First-principles data

formula & symmetry & functional & shear modulus [GPa] & Young's modulus [GPa] \\
\hline
Bi2Se2S & Pnma, no. 62 & r²SCAN+D4 & 11 & 29 \\
YHf5Zr10O29F & P1 & r2SCAN & 84 & 213 \\